DFT results

orthorhombic selenium oxydifluoride (SeOF2) (Pca21), at 8 GPa | HSE06+D3(BJ) | calculated smallest valence-to-conduction band gap at the same k-point: 4.849 eV
rhombohedral cesium sodium bismuth bromide (CsNa2BiBr6) (R3), +2.4% biaxial strain in the (0001) plane, other dimensions held | DFT (r2SCAN) | calculated smallest valence-to-conduction band gap at the same k-point: 4.021 eV